Computed values

When an O atom (bonded to 1 In and 2 Zn; 3.23 Å from the defect) at interstitial H (charge -1; as H on metal; nearest metals In at 1.7 Å, In at 3.0 Å, Ga at 3.2 Å, In at 3.3 Å and Zn at 3.6 Å) in amorphous InGaZnO4 of low density (4.75 g/cm³) is calculated with HSE06 on r²SCAN geometries (remark: such values missed their lab check; a learned potential made the glass; usually not the lowest form at this charge), the oxygen-17 quadrupolar coupling C_Q is 5.71 MHz.